La_i in amorphous Si3N4 (q = +3, ensemble mean over amorphous models, lowest-energy site in each) was studied in DFT-r2SCAN (remark: a learned potential made the glass; the guest binds to a flaw of the glass in some cells), where its net atomic charge of La from Bader analysis equals 2.08 e and its total spin magnetic moment equals 0 Bohr magnetons.